DFT results

According to r²SCAN, NdAgSn (P63mc) has an electronic density of states near the Fermi level (within about 0.2 eV) of 1.905 states/eV per atom, a spin polarization near E_F of 76.65 % and a largest atomic spin magnetic moment of 3.036 μ_B. At the r²SCAN level, a slab model of the (100) surface of Ge1 O4 Ti1 (about 9 Å thick (on the ordered crystal's own axes), with Nb for the outermost Ti) shows an electronic density of states near the Fermi level (within about 0.2 eV) of 0.056 states/eV per atom. At the HSE06 level, Cu2 La1 Sb1 Sn1(110) (P4/nmm) (6.6 Å film) shows an electronic density of states near the Fermi level (within about 0.2 eV) of 0.272 states/eV per atom. At the HSE06 level, C1 Hf5 N4(100) (C2/m) (9.2 Å film) shows an electronic density of states near the Fermi level (within about 0.2 eV) of 0.220 states/eV per atom. According to HSE06, Ni3Al (trinickel aluminide) (Pmmn) has an electronic density of states near the Fermi level (within about 0.2 eV) of 0.524 states/eV per atom. According to vdW-DF-cx, Ru1 Ti4 (R-3m) has an electronic density of states near the Fermi level (within about 0.2 eV) of 1.044 states/eV per atom. At the HSE06 level, the (001) surface of La2IrRhB2N2 (P-4m2) (22.5 Å film) shows an electronic density of states near the Fermi level (within about 0.2 eV) of 0.170 states/eV per atom. At the r²SCAN level, C3 Mn1 Sc3(001) (Cmcm) (9.3 Å film) shows an electronic density of states near the Fermi level (within about 0.2 eV) of 0.511 states/eV per atom. According to PBEsol, Ni1 Rh5 (P4/mmm) has an electronic density of states near the Fermi level (within about 0.2 eV) of 1.468 states/eV per atom, a Hill-averaged shear modulus G_H of 156.1 GPa, an E_VRH of 395.9 GPa, an elastic stiffness constant C11 of 507.6 GPa, an elastic stiffness constant C12 of 141.1 GPa and an elastic stiffness constant C13 of 213.3 GPa. At the HSE06 level, Ru2AgCu3 (Amm2) shows an electronic density of states near the Fermi level (within about 0.2 eV) of 0.673 states/eV per atom. According to HSE06, TiMo2Al (F-43m) has an electronic density of states near the Fermi level (within about 0.2 eV) of 0.875 states/eV per atom and an average band velocity magnitude at E_F of 2.941 10⁵ m/s. At the PBEsol+SOC level, a (0001) film of Pt3Au2 (about 12 Å thick ({111} on the underlying cubic axes), with Ni for the outermost Pt) shows an electronic density of states near the Fermi level (within about 0.2 eV) of 1.707 states/eV per atom, a largest atomic spin magnetic moment of 0.624 μ_B and a maximum absolute local orbital moment of 0.072 μ_B. According to HSE06, the (010) surface of Ca2Zn3In (Cm) (4.5 Å film) has an electronic density of states near the Fermi level (within about 0.2 eV) of 0.542 states/eV per atom. At the LDA level, Ag1 Au4 Pt1(110) (Cmc21) (8.4 Å film) (remark: doubtful) shows an electronic density of states near the Fermi level (within about 0.2 eV) of 0.465 states/eV per atom. At the PBEsol level, Cu1 Hf1 Sc2(110) (P4/mmm) (6.7 Å film) shows an electronic density of states near the Fermi level (within about 0.2 eV) of 1.317 states/eV per atom. According to HSE06, Ca4AuZn (P4/mmm) has an electronic density of states near the Fermi level (within about 0.2 eV) of 0.606 states/eV per atom. According to rev-vdW-DF2, a two-dimensional structure of Re1 S4 W1 (Cm) (2 layers) has an electronic density of states near the Fermi level (within about 0.2 eV) of 0.473 states/eV per atom. At the PBEsol level, Au1 Y3 Zn2(11-20) (P-3m1) (7.5 Å film) shows an electronic density of states near the Fermi level (within about 0.2 eV) of 1.036 states/eV per atom. According to r²SCAN, C1 Ti3(100) (Immm) (9.1 Å film) has an electronic density of states near the Fermi level (within about 0.2 eV) of 0.780 states/eV per atom. According to LDA, delafossite PdCoO2 (R-3m) has an electronic density of states near the Fermi level (within about 0.2 eV) of 0.230 states/eV per atom and an average band velocity magnitude at E_F of 3.846 10⁵ m/s. At the HSE06 level, a slab model of the (11-20) surface of Au1 Ba1 Sn1 (about 12 Å thick, with Pb for the outermost Sn) shows an electronic density of states near the Fermi level (within about 0.2 eV) of 0.413 states/eV per atom. At the LDA (VWN) level, Al1 Ru3 Ti2(101) (P4/mmm) (8.6 Å film) shows an electronic density of states near the Fermi level (within about 0.2 eV) of 0.500 states/eV per atom. At the TM level, Ni1 Pt3 Rh1 W1(110) (Cmcm) (8.1 Å film) shows an electronic density of states near the Fermi level (within about 0.2 eV) of 1.107 states/eV per atom, a spin polarization near E_F of -12.16 % and a largest atomic spin magnetic moment of 0.774 μ_B. At the HSE06 level, Au1 Pd5(010) (Cmmm) (11.7 Å film) shows an electronic density of states near the Fermi level (within about 0.2 eV) of 0.930 states/eV per atom. At the PBEsol level, a slab model of the (010) surface of As1 Nb1 P2 Ta2 (about 15 Å thick ({10-10} on the underlying hexagonal axes), with W for the outermost Ta) shows an electronic density of states near the Fermi level (within about 0.2 eV) of 0.531 states/eV per atom. According to OFR2, Co2NiSi3 (P-3m1) has an electronic density of states near the Fermi level (within about 0.2 eV) of 0.447 states/eV per atom. At the optB88-vdW level, Ta5Mo4Pt (P4/mmm) shows an electronic density of states near the Fermi level (within about 0.2 eV) of 0.761 states/eV per atom. At the HSE12s+SOC level, HfZr2 (P6/mmm) shows an electronic density of states near the Fermi level (within about 0.2 eV) of 0.569 states/eV per atom and an average band velocity magnitude at E_F of 3.791 10⁵ m/s. According to LDA, In1 P1 Rh2(100) (Pmmn) (7.1 Å film) has an electronic density of states near the Fermi level (within about 0.2 eV) of 0.391 states/eV per atom. According to PBEsol, the (100) surface of Nb2Fe (I4/mcm) (9.0 Å film) has an electronic density of states near the Fermi level (within about 0.2 eV) of 1.217 states/eV per atom, a spin polarization near E_F of -0.06 % and a largest atomic spin magnetic moment of 0.520 μ_B. According to HSE06, Ba1 In2 Ir1 Pd1(100) (P4/nmm) (7.0 Å film) has an electronic density of states near the Fermi level (within about 0.2 eV) of 0.543 states/eV per atom. According to PBEsol, Ga3 Mn1 Ni2(110) (P4/mmm) (3.9 Å film) has an electronic density of states near the Fermi level (within about 0.2 eV) of 0.546 states/eV per atom, a spin polarization near E_F of -15.82 % and a largest atomic spin magnetic moment of 3.507 μ_B.